compound, space group, method, result
LaPtPO, P4/nmm, "PET-MAD, harmonic, on a structure that the potential relaxed and DFT didn't", "lowest Γ-point optical phonon frequency from a machine-learned potential (negative if imaginary) 14 1/cm; highest zone-centre mode wavenumber from an ML force field neglecting LO/TO splitting 416 1/cm; minimum phonon frequency over cell-doubling q-points with a machine-learned interatomic potential (negative values denote imaginary frequencies) -16 1/cm; largest imaginary phonon frequency from a machine-learning potential (given as negative, 0 if none) -16 1/cm; highest phonon wavenumber calculated with a machine-learning force field 489 1/cm"
Au₂SbO₃, P1̄, "PET-MAD, harmonic, on a structure that the potential relaxed and DFT didn't", lowest Γ-point optical phonon frequency from a machine-learned potential (negative if imaginary) 5 1/cm; highest zone-centre mode wavenumber from an ML force field neglecting LO/TO splitting 845 1/cm; minimum phonon frequency over cell-doubling q-points with a machine-learned interatomic potential (negative values denote imaginary frequencies) -1 1/cm; highest phonon wavenumber calculated with a machine-learning force field 877 1/cm
CdGaAsO, Pca2₁, "PET-MAD, harmonic, on a structure that the potential relaxed and DFT didn't", "lowest Γ-point optical phonon frequency from a machine-learned potential (negative if imaginary) 22 1/cm; highest zone-centre mode wavenumber from an ML force field neglecting LO/TO splitting 626 1/cm; minimum phonon frequency over cell-doubling q-points with a machine-learned interatomic potential (negative values denote imaginary frequencies) -93 1/cm; largest imaginary phonon frequency from a machine-learning potential (given as negative, 0 if none) -93 1/cm; highest phonon wavenumber calculated with a machine-learning force field 633 1/cm"
Sr3Nb2CS4, C2/c, "PET-OMat, harmonic, on a structure that the potential relaxed and DFT didn't", "lowest Γ-point optical phonon frequency from a machine-learned potential (negative if imaginary) 5 1/cm; highest zone-centre mode wavenumber from an ML force field neglecting LO/TO splitting 603 1/cm; minimum phonon frequency over cell-doubling q-points with a machine-learned interatomic potential (negative values denote imaginary frequencies) 3 1/cm; largest imaginary phonon frequency from a machine-learning potential (given as negative, 0 if none) 0 1/cm; highest phonon wavenumber calculated with a machine-learning force field 680 1/cm; average vibrational frequency calculated with a machine-learned force field 209 1/cm"
BaMn₃Se₄, P3₁21, "PET-OMat, harmonic, on a structure that the potential relaxed and DFT didn't", "lowest Γ-point optical phonon frequency from a machine-learned potential (negative if imaginary) 25 1/cm; highest zone-centre mode wavenumber from an ML force field neglecting LO/TO splitting 237 1/cm; minimum phonon frequency over cell-doubling q-points with a machine-learned interatomic potential (negative values denote imaginary frequencies) 15 1/cm; largest imaginary phonon frequency from a machine-learning potential (given as negative, 0 if none) 0 1/cm; highest phonon wavenumber calculated with a machine-learning force field 239 1/cm; average vibrational frequency calculated with a machine-learned force field 125 1/cm"
CsFeO₂, Pna2₁, "a learned potential, harmonic, on a structure that the potential relaxed and DFT didn't", lowest Γ-point optical phonon frequency from a machine-learned potential (negative if imaginary) -10 1/cm; highest zone-centre mode wavenumber from an ML force field neglecting LO/TO splitting 817 1/cm; minimum phonon frequency over cell-doubling q-points with a machine-learned interatomic potential (negative values denote imaginary frequencies) 29 1/cm; highest phonon wavenumber calculated with a machine-learning force field 818 1/cm
Cu₃GaO₃, P1, "PET-OMat, harmonic, on a structure that the potential relaxed and DFT didn't", "lowest Γ-point optical phonon frequency from a machine-learned potential (negative if imaginary) 10 1/cm; highest zone-centre mode wavenumber from an ML force field neglecting LO/TO splitting 716 1/cm; minimum phonon frequency over cell-doubling q-points with a machine-learned interatomic potential (negative values denote imaginary frequencies) -45 1/cm; largest imaginary phonon frequency from a machine-learning potential (given as negative, 0 if none) -45 1/cm; highest phonon wavenumber calculated with a machine-learning force field 716 1/cm"
NiMo2O7, C2/c, "PET-OMat, harmonic, on a structure that the potential relaxed and DFT didn't", "lowest Γ-point optical phonon frequency from a machine-learned potential (negative if imaginary) 102 1/cm; highest zone-centre mode wavenumber from an ML force field neglecting LO/TO splitting 894 1/cm; minimum phonon frequency over cell-doubling q-points with a machine-learned interatomic potential (negative values denote imaginary frequencies) 58 1/cm; largest imaginary phonon frequency from a machine-learning potential (given as negative, 0 if none) 0 1/cm; highest phonon wavenumber calculated with a machine-learning force field 919 1/cm; average vibrational frequency calculated with a machine-learned force field 374 1/cm"
GaSi₅, P3̄m1, "PET-MAD, harmonic, on a structure that the potential relaxed and DFT didn't", lowest Γ-point optical phonon frequency from a machine-learned potential (negative if imaginary) 13 1/cm; highest zone-centre mode wavenumber from an ML force field neglecting LO/TO splitting 511 1/cm; minimum phonon frequency over cell-doubling q-points with a machine-learned interatomic potential (negative values denote imaginary frequencies) 7 1/cm; highest phonon wavenumber calculated with a machine-learning force field 511 1/cm
TiTaN₃, C2/m, "PET-MAD, harmonic, on a structure that the potential relaxed and DFT didn't", "lowest Γ-point optical phonon frequency from a machine-learned potential (negative if imaginary) 89 1/cm; highest zone-centre mode wavenumber from an ML force field neglecting LO/TO splitting 875 1/cm; minimum phonon frequency over cell-doubling q-points with a machine-learned interatomic potential (negative values denote imaginary frequencies) 37 1/cm; largest imaginary phonon frequency from a machine-learning potential (given as negative, 0 if none) 0 1/cm; highest phonon wavenumber calculated with a machine-learning force field 905 1/cm; average vibrational frequency calculated with a machine-learned force field 404 1/cm"
Sn₃VO₅, P2₁/c, "PET-OMat, harmonic, on a structure that the potential relaxed and DFT didn't", "lowest Γ-point optical phonon frequency from a machine-learned potential (negative if imaginary) 9 1/cm; highest zone-centre mode wavenumber from an ML force field neglecting LO/TO splitting 691 1/cm; minimum phonon frequency over cell-doubling q-points with a machine-learned interatomic potential (negative values denote imaginary frequencies) 2 1/cm; largest imaginary phonon frequency from a machine-learning potential (given as negative, 0 if none) 0 1/cm; highest phonon wavenumber calculated with a machine-learning force field 704 1/cm; average vibrational frequency calculated with a machine-learned force field 315 1/cm"
CaTa2Ni4, P4/mmm, "PET-OMat, harmonic, on a structure that the potential relaxed and DFT didn't", "lowest Γ-point optical phonon frequency from a machine-learned potential (negative if imaginary) 10 1/cm; highest zone-centre mode wavenumber from an ML force field neglecting LO/TO splitting 248 1/cm; minimum phonon frequency over cell-doubling q-points with a machine-learned interatomic potential (negative values denote imaginary frequencies) -45 1/cm; largest imaginary phonon frequency from a machine-learning potential (given as negative, 0 if none) -45 1/cm; highest phonon wavenumber calculated with a machine-learning force field 259 1/cm"
Sr₃ScInSb₄, Pmn2₁, "PET-MAD, harmonic, on a structure that the potential relaxed and DFT didn't", "lowest Γ-point optical phonon frequency from a machine-learned potential (negative if imaginary) 29 1/cm; highest zone-centre mode wavenumber from an ML force field neglecting LO/TO splitting 247 1/cm; minimum phonon frequency over cell-doubling q-points with a machine-learned interatomic potential (negative values denote imaginary frequencies) 16 1/cm; largest imaginary phonon frequency from a machine-learning potential (given as negative, 0 if none) 0 1/cm; highest phonon wavenumber calculated with a machine-learning force field 247 1/cm; average vibrational frequency calculated with a machine-learned force field 113 1/cm"
Ag₂OF, P2/m, "PET-MAD, harmonic, on a structure that the potential relaxed and DFT didn't", "lowest Γ-point optical phonon frequency from a machine-learned potential (negative if imaginary) -40 1/cm; highest zone-centre mode wavenumber from an ML force field neglecting LO/TO splitting 509 1/cm; minimum phonon frequency over cell-doubling q-points with a machine-learned interatomic potential (negative values denote imaginary frequencies) -48 1/cm; largest imaginary phonon frequency from a machine-learning potential (given as negative, 0 if none) -48 1/cm; highest phonon wavenumber calculated with a machine-learning force field 534 1/cm"
YCoB₂O₆, P2₁2₁2₁, "PET-MAD, harmonic, on a structure that the potential relaxed and DFT didn't", "lowest Γ-point optical phonon frequency from a machine-learned potential (negative if imaginary) 95 1/cm; highest zone-centre mode wavenumber from an ML force field neglecting LO/TO splitting 1092 1/cm; minimum phonon frequency over cell-doubling q-points with a machine-learned interatomic potential (negative values denote imaginary frequencies) 58 1/cm; largest imaginary phonon frequency from a machine-learning potential (given as negative, 0 if none) 0 1/cm; highest phonon wavenumber calculated with a machine-learning force field 1172 1/cm; average vibrational frequency calculated with a machine-learned force field 544 1/cm"
ScC3Bi4, P3, "PET-MAD, harmonic, on a structure that the potential relaxed and DFT didn't", "lowest Γ-point optical phonon frequency from a machine-learned potential (negative if imaginary) 2 1/cm; highest zone-centre mode wavenumber from an ML force field neglecting LO/TO splitting 1527 1/cm; minimum phonon frequency over cell-doubling q-points with a machine-learned interatomic potential (negative values denote imaginary frequencies) 1 1/cm; largest imaginary phonon frequency from a machine-learning potential (given as negative, 0 if none) 0 1/cm; highest phonon wavenumber calculated with a machine-learning force field 1541 1/cm; average vibrational frequency calculated with a machine-learned force field 389 1/cm"
Sr3LaWN5, P21/c, "PET-MAD, harmonic, on a structure that the potential relaxed and DFT didn't", lowest Γ-point optical phonon frequency from a machine-learned potential (negative if imaginary) 22 1/cm; highest zone-centre mode wavenumber from an ML force field neglecting LO/TO splitting 871 1/cm; minimum phonon frequency over cell-doubling q-points with a machine-learned interatomic potential (negative values denote imaginary frequencies) -6 1/cm; highest phonon wavenumber calculated with a machine-learning force field 872 1/cm
Bi2Ge2S5, Pnma, "PET-MAD, harmonic, on a structure that the potential relaxed and DFT didn't", "lowest Γ-point optical phonon frequency from a machine-learned potential (negative if imaginary) 2 1/cm; highest zone-centre mode wavenumber from an ML force field neglecting LO/TO splitting 299 1/cm; minimum phonon frequency over cell-doubling q-points with a machine-learned interatomic potential (negative values denote imaginary frequencies) 2 1/cm; largest imaginary phonon frequency from a machine-learning potential (given as negative, 0 if none) 0 1/cm; highest phonon wavenumber calculated with a machine-learning force field 302 1/cm; average vibrational frequency calculated with a machine-learned force field 155 1/cm"
CuScO, R3, "PET-MAD, harmonic, on a structure that the potential relaxed and DFT didn't", "lowest Γ-point optical phonon frequency from a machine-learned potential (negative if imaginary) 17 1/cm; highest zone-centre mode wavenumber from an ML force field neglecting LO/TO splitting 706 1/cm; minimum phonon frequency over cell-doubling q-points with a machine-learned interatomic potential (negative values denote imaginary frequencies) 9 1/cm; largest imaginary phonon frequency from a machine-learning potential (given as negative, 0 if none) 0 1/cm; highest phonon wavenumber calculated with a machine-learning force field 706 1/cm; average vibrational frequency calculated with a machine-learned force field 270 1/cm"
TiGe3, P21/m, "PET-MAD, harmonic, on a structure that the potential relaxed and DFT didn't", "lowest Γ-point optical phonon frequency from a machine-learned potential (negative if imaginary) 13 1/cm; highest zone-centre mode wavenumber from an ML force field neglecting LO/TO splitting 308 1/cm; minimum phonon frequency over cell-doubling q-points with a machine-learned interatomic potential (negative values denote imaginary frequencies) 6 1/cm; largest imaginary phonon frequency from a machine-learning potential (given as negative, 0 if none) 0 1/cm; highest phonon wavenumber calculated with a machine-learning force field 308 1/cm; average vibrational frequency calculated with a machine-learned force field 188 1/cm"
InWO3, P-1, "PET-MAD, harmonic, on a structure that the potential relaxed and DFT didn't", "lowest Γ-point optical phonon frequency from a machine-learned potential (negative if imaginary) 64 1/cm; highest zone-centre mode wavenumber from an ML force field neglecting LO/TO splitting 757 1/cm; minimum phonon frequency over cell-doubling q-points with a machine-learned interatomic potential (negative values denote imaginary frequencies) 36 1/cm; largest imaginary phonon frequency from a machine-learning potential (given as negative, 0 if none) 0 1/cm; highest phonon wavenumber calculated with a machine-learning force field 757 1/cm; average vibrational frequency calculated with a machine-learned force field 332 1/cm"
BaW₂O₇, P2₁/c, "PET-MAD, harmonic, on a structure that the potential relaxed and DFT didn't", "lowest Γ-point optical phonon frequency from a machine-learned potential (negative if imaginary) 42 1/cm; highest zone-centre mode wavenumber from an ML force field neglecting LO/TO splitting 926 1/cm; minimum phonon frequency over cell-doubling q-points with a machine-learned interatomic potential (negative values denote imaginary frequencies) 26 1/cm; largest imaginary phonon frequency from a machine-learning potential (given as negative, 0 if none) 0 1/cm; highest phonon wavenumber calculated with a machine-learning force field 947 1/cm; average vibrational frequency calculated with a machine-learned force field 366 1/cm"
AgSc₂O₂(PO₄), P2₁/c, "PET-MAD, harmonic, on a structure that the potential relaxed and DFT didn't", "lowest Γ-point optical phonon frequency from a machine-learned potential (negative if imaginary) 53 1/cm; highest zone-centre mode wavenumber from an ML force field neglecting LO/TO splitting 1083 1/cm; minimum phonon frequency over cell-doubling q-points with a machine-learned interatomic potential (negative values denote imaginary frequencies) 38 1/cm; largest imaginary phonon frequency from a machine-learning potential (given as negative, 0 if none) 0 1/cm; highest phonon wavenumber calculated with a machine-learning force field 1097 1/cm; average vibrational frequency calculated with a machine-learned force field 404 1/cm"
Sr2VO4F, P21/c, "PET-MAD, harmonic, on a structure that the potential relaxed and DFT didn't", "lowest Γ-point optical phonon frequency from a machine-learned potential (negative if imaginary) 61 1/cm; highest zone-centre mode wavenumber from an ML force field neglecting LO/TO splitting 899 1/cm; minimum phonon frequency over cell-doubling q-points with a machine-learned interatomic potential (negative values denote imaginary frequencies) 24 1/cm; largest imaginary phonon frequency from a machine-learning potential (given as negative, 0 if none) 0 1/cm; highest phonon wavenumber calculated with a machine-learning force field 926 1/cm; average vibrational frequency calculated with a machine-learned force field 320 1/cm"
FeCuAsI, P2₁/c, "PET-OMat, harmonic, on a structure that the potential relaxed and DFT didn't", "lowest Γ-point optical phonon frequency from a machine-learned potential (negative if imaginary) -39 1/cm; highest zone-centre mode wavenumber from an ML force field neglecting LO/TO splitting 313 1/cm; minimum phonon frequency over cell-doubling q-points with a machine-learned interatomic potential (negative values denote imaginary frequencies) -39 1/cm; largest imaginary phonon frequency from a machine-learning potential (given as negative, 0 if none) -39 1/cm; highest phonon wavenumber calculated with a machine-learning force field 313 1/cm"
CaAuGaO₄, Pnna, "PET-MAD, harmonic, on a structure that the potential relaxed and DFT didn't", "lowest Γ-point optical phonon frequency from a machine-learned potential (negative if imaginary) -115 1/cm; highest zone-centre mode wavenumber from an ML force field neglecting LO/TO splitting 662 1/cm; minimum phonon frequency over cell-doubling q-points with a machine-learned interatomic potential (negative values denote imaginary frequencies) -92 1/cm; largest imaginary phonon frequency from a machine-learning potential (given as negative, 0 if none) -115 1/cm; highest phonon wavenumber calculated with a machine-learning force field 676 1/cm"
ZrW, R-3m, "PET-OMat, harmonic, on a structure that the potential relaxed and DFT didn't", "lowest Γ-point optical phonon frequency from a machine-learned potential (negative if imaginary) -36 1/cm; highest zone-centre mode wavenumber from an ML force field neglecting LO/TO splitting 264 1/cm; minimum phonon frequency over cell-doubling q-points with a machine-learned interatomic potential (negative values denote imaginary frequencies) -36 1/cm; largest imaginary phonon frequency from a machine-learning potential (given as negative, 0 if none) -36 1/cm; highest phonon wavenumber calculated with a machine-learning force field 264 1/cm"
Fe₅Pd, P4/nmm, "PET-OMat, harmonic, on a structure that the potential relaxed and DFT didn't", "lowest Γ-point optical phonon frequency from a machine-learned potential (negative if imaginary) 58 1/cm; highest zone-centre mode wavenumber from an ML force field neglecting LO/TO splitting 290 1/cm; minimum phonon frequency over cell-doubling q-points with a machine-learned interatomic potential (negative values denote imaginary frequencies) 29 1/cm; largest imaginary phonon frequency from a machine-learning potential (given as negative, 0 if none) 0 1/cm; highest phonon wavenumber calculated with a machine-learning force field 303 1/cm; average vibrational frequency calculated with a machine-learned force field 200 1/cm"
Au₄Bi₂S, Pm, "PET-MAD, harmonic, on a structure that the potential relaxed and DFT didn't", lowest Γ-point optical phonon frequency from a machine-learned potential (negative if imaginary) -5 1/cm; highest zone-centre mode wavenumber from an ML force field neglecting LO/TO splitting 270 1/cm; minimum phonon frequency over cell-doubling q-points with a machine-learned interatomic potential (negative values denote imaginary frequencies) -5 1/cm; highest phonon wavenumber calculated with a machine-learning force field 270 1/cm
TiGeMoO₆, P4̄2₁m, "PET-OMat, harmonic, on a structure that the potential relaxed and DFT didn't", "lowest Γ-point optical phonon frequency from a machine-learned potential (negative if imaginary) -40 1/cm; highest zone-centre mode wavenumber from an ML force field neglecting LO/TO splitting 749 1/cm; minimum phonon frequency over cell-doubling q-points with a machine-learned interatomic potential (negative values denote imaginary frequencies) -47 1/cm; largest imaginary phonon frequency from a machine-learning potential (given as negative, 0 if none) -47 1/cm; highest phonon wavenumber calculated with a machine-learning force field 770 1/cm"
LaNiInRuO6, P-1, "PET-OMat, harmonic, on a structure that the potential relaxed and DFT didn't", "lowest Γ-point optical phonon frequency from a machine-learned potential (negative if imaginary) 45 1/cm; highest zone-centre mode wavenumber from an ML force field neglecting LO/TO splitting 613 1/cm; minimum phonon frequency over cell-doubling q-points with a machine-learned interatomic potential (negative values denote imaginary frequencies) 37 1/cm; largest imaginary phonon frequency from a machine-learning potential (given as negative, 0 if none) 0 1/cm; highest phonon wavenumber calculated with a machine-learning force field 620 1/cm; average vibrational frequency calculated with a machine-learned force field 299 1/cm"
MgAlPO, P2, "PET-MAD, harmonic, on a structure that the potential relaxed and DFT didn't", "lowest Γ-point optical phonon frequency from a machine-learned potential (negative if imaginary) 35 1/cm; highest zone-centre mode wavenumber from an ML force field neglecting LO/TO splitting 722 1/cm; minimum phonon frequency over cell-doubling q-points with a machine-learned interatomic potential (negative values denote imaginary frequencies) 18 1/cm; largest imaginary phonon frequency from a machine-learning potential (given as negative, 0 if none) 0 1/cm; highest phonon wavenumber calculated with a machine-learning force field 723 1/cm; average vibrational frequency calculated with a machine-learned force field 348 1/cm"